At the GGA-PBEsol level, LaZnGa2 (R-3m) shows a resistivity ρ at 300 K of 27.4 micro-ohm cm.
At the r²SCAN-L level, MgHgS2 (C2/m) shows a formation energy of -0.85 eV per atom.
According to r²SCAN, PdCo3GeSi3 (R3) has a ρ of 7.769 g/cm^3, a ⟨dNN⟩ of 2.340 Å, a lattice constant a of 6.380 Å, a c of 8.006 Å and an average distance from the Pd site to its 13 nearest neighbors of 2.624 Å.
At the r²SCAN level, MgZn5S2Se2Te2 (C2) shows a calculated Eg of 1.71 eV.